r2SCAN meta-GGA gives tetragonal Hf₂S₄Zn in P-4m2 a total magnetic moment per atom of 0.00 Bohr magnetons per atom.